First-principles data

DFT-PBEsol predicts that LiMoOsAl intermetallic in #216 has a compression modulus of 201 GPa.
PET-OMat-S (machine-learned potential) predicts that Ag4Hg2SiGeS2Te6 in #8 has a compression modulus of 26 GPa.